First-principles data

Crystal; Space group; System; Method; Remark; Result
In3AsS3; Cm; -; HSE; -; theoretical least direct gap 1.32 eV
KSbTe2; Fd-3m; -; r²SCAN; -; volume 35.6 Å³/atom
MgPdO3; R-3; -; r²SCAN; -; volume 10.5 Å³/atom
SbSe; R-3m; -; rev-vdW-DF2; -; "density 5.90 g/cm³; energy above competing phases 5 meV/atom; states at Fermi level 0.04 per eV per atom"
tetragonal garnet calcium metagermanate; -; -; HSE; -; theoretical least direct gap 4.65 eV
MgZn3S4; P-43m; temperature: 300; r²SCAN; -; "lattice thermal conductivity in its best direction at 300 K by the Boltzmann equation in r2SCAN 19.12 W/(m K); mean lattice thermal conductivity with one isotope of each element at 300 K by the Boltzmann equation in r2SCAN 19.84 W/(m K); share of the heat-carrying phonons' scattering that is by four-phonon collisions at 300 K by the Boltzmann equation in r2SCAN 11.3 %; free path beyond which half of the heat is carried at 300 K by the Boltzmann equation in r2SCAN 281.2 nm; lattice thermal conductivity along a at 300 K by the Boltzmann equation in r2SCAN 19.12 W/(m K); lattice thermal conductivity along b at 300 K by the Boltzmann equation in r2SCAN 19.12 W/(m K)"
ScPd5As; P4/mmm; (113) surface; r²SCAN; -; work function 4.68 eV
Al2BiSb2; Pmn2_1; -; r²SCAN; -; formation energy -0.18 eV/atom
ScMo2O6N; Pa-3; -; r²SCAN; -; bulk modulus 56 GPa
columbite-type MgV2O6; Pbcn; -; r2SCAN+U; -; "density 4.07 g/cm³; energy above competing phases 18 meV/atom"
In2Te; P-3m1; -; r2SCAN+rVV10; -; magnetic moment 0.00 μB/atom
TiGeO3; R-3; -; r2SCANh; -; "theoretical least direct gap 2.31 eV; theoretical band gap with spin-orbit coupling 1.89 eV; density 3.84 g/cm³; energy above competing phases 109 meV/atom"
AgScSe2; R-3m; -; r²SCAN; -; volume 22.0 Å³/atom
Sr6Y2O9; P-3m1; -; r2SCAN+rVV10; -; volume 15.9 Å³/atom
CaAl3; P63/mmc; -; r²SCAN; -; volume 20.2 Å³/atom
Pb7Mn2Si6O21; R3c; -; r²SCAN; -; volume 14.5 Å³/atom
tapiolite iron(II) tantalate; -; -; r2SCAN+U; -; bulk modulus 206 GPa
NaGa2As2 (10-11); R-3m; -; r²SCAN; -; surface energy 0.27 J/m2
RuAlB; Cmcm; -; r²SCAN; -; theoretical band gap 0.00 eV
Al2Ge2S7; Pmn21; -; r²SCAN; -; formation energy -0.74 eV/atom
ZrWRe2N6; Ama2; -; r²SCAN; without scattering by electrons; "lattice thermal conductivity along a at 300 K by the Boltzmann equation in r2SCAN 19.16 W/(m K); lattice thermal conductivity along b at 300 K by the Boltzmann equation in r2SCAN 73.71 W/(m K); lattice thermal conductivity along c at 300 K by the Boltzmann equation in r2SCAN 78.20 W/(m K); mean lattice thermal conductivity with one isotope of each element at 300 K by the Boltzmann equation in r2SCAN 61.95 W/(m K); lattice thermal conductivity in its best direction at 300 K by the Boltzmann equation in r2SCAN 78.20 W/(m K)"
Sn(C2H6)(HF)2F2·2H2O; P1; -; r2SCAN+rVV10; -; volume 9.5 Å³/atom
MgIn3N4; P-43m; -; r²SCAN; -; "density 5.88 g/cm³; energy above competing phases 196 meV/atom; cohesive energy 3.58 eV/atom; states at Fermi level 0.51 per eV per atom"
CuFe2InSe4; I-42m; -; HSE; -; theoretical band gap 1.68 eV
BeSiP2; I-42d; -; r²SCAN; -; "shear modulus 76 GPa; Young's modulus 183 GPa"
rock salt cobalt(II) oxide; -; -; r2SCAN+U; -; "magnetisation 0.00 T; lead of parallel spins over the best other order -69 meV per magnetic atom"
MgGaAlO4; Imma; temperature: 300, grain: 20; Boltzmann equation in r2SCAN; -; "mean lattice thermal conductivity at 300 K by the Boltzmann equation in r2SCAN 40.05 W/(m K); lattice thermal conductivity in its worst direction at 300 K by the Boltzmann equation in r2SCAN 38.14 W/(m K); ratio of the best direction's lattice thermal conductivity to the worst's at 300 K by the Boltzmann equation in r2SCAN 1.09; mean width of the phonons, as a share of their frequency, at 300 K by the Boltzmann equation in r2SCAN 0.71 %; share of the lattice thermal conductivity that is tunnelling between modes at 300 K by the Boltzmann equation in r2SCAN 1.57 %; mean lattice thermal conductivity in r2SCAN at 300 K in grains of 20 nm 10.1 W/(m K)"
SmRhBi; Pnma; -; r²SCAN; -; bulk modulus 103 GPa
Si4BC4P (0001); R3m; -; r²SCAN; may be polar; surface energy 2.63 J/m2
NiMn3N4; Pm-3m; -; r²SCAN; -; "shear modulus 135 GPa; Young's modulus 336 GPa"
Ba2SrC6F5; P6_3/mmc; -; r²SCAN; -; magnetic moment 0.00 μB/atom
CuAu2O4; I41/a; -; r2SCAN+U; -; volume 15.2 Å³/atom